Calculated properties

According to r²SCAN+rVV10 with HSE06 band edges, the Ba2HfS4(001) (I4/mmm)/barium sulfide (100) (Fm-3m) interface has a VBO (film relative to the substrate) of 0.151 eV and a CBO (film relative to the substrate) of -1.29 eV.

According to r²SCAN+rVV10 with HSE06 band edges, Fm-3m YN(100) on Fd-3m C(100) has a VBO (film relative to the substrate) of 0.654 eV and a CBO (film relative to the substrate) of -3.59 eV.

At the r²SCAN+rVV10 with HSE06 band edges level, the potassium nitrate (11-20) (R3m)/germanium telluride (100) (Fm-3m) interface shows a VBO (film relative to the substrate) of -3.47 eV and a CBO (film relative to the substrate) of 1.31 eV.

According to r²SCAN+rVV10 with HSE06 band edges, R-3c NdAlO3(10-11) on P63mc BeO(10-10) (remark: 4f levels left out) has a VBO (film relative to the substrate) of -0.324 eV and a CBO (film relative to the substrate) of -4.24 eV.

At the r²SCAN+rVV10 with HSE06 band edges level, the InGaAs2(001) (P-4m2) [zincblende (100)]/gallium arsenide (100) (F-43m) interface, lattice match 2 shows a VBO (film relative to the substrate) of 0.0812 eV and a CBO (film relative to the substrate) of -0.666 eV.

At the r²SCAN+rVV10 with HSE06 band edges level, the Mg3NF3(100) (Pm-3m)/arsenic triselenide (010) (P2_1/c) interface shows a VBO (film relative to the substrate) of -0.756 eV and a CBO (film relative to the substrate) of 2.76 eV.

According to r²SCAN+rVV10 with HSE06 band edges, the lutetium phosphate (100) (I4_1/amd)/germanium(111) (Fd-3m) interface has a VBO (film relative to the substrate) of -4.59 eV and a CBO (film relative to the substrate) of 3.03 eV.

At the r²SCAN+rVV10 with HSE06 band edges level, the Ca3BN3(110) (P4/mmm)/rubidium selenide (111) (Fm-3m) interface shows a VBO (film relative to the substrate) of 1.97 eV and a CBO (film relative to the substrate) of 0.629 eV.

According to r²SCAN+rVV10 with HSE06 band edges, the neodymium oxyselenide (0001) (P-3m1)/lanthanum disilicate (001) (P2_1/c) interface (remark: 4f levels left out) has a VBO (film relative to the substrate) of 2.79 eV and a CBO (film relative to the substrate) of -1.17 eV.

According to r²SCAN+rVV10 with HSE06 band edges, P31c Si3N4(10-10) on P63/mmc AgCoO2(0001), fit 2 has a VBO (film relative to the substrate) of -0.0574 eV and a CBO (film relative to the substrate) of 3.29 eV.

At the r²SCAN+rVV10 with HSE06 band edges level, the antimony selenide (101) (Pnma)/silicon(110) (Fd-3m) interface, lattice match 2 shows a VBO (film relative to the substrate) of -0.327 eV and a CBO (film relative to the substrate) of -0.101 eV.

At the r²SCAN+rVV10 with HSE06 band edges level, Pbcn CaB2O4(001) on Pm-3m BaSnO3(110) shows a VBO (film relative to the substrate) of 0.290 eV and a CBO (film relative to the substrate) of 4.93 eV.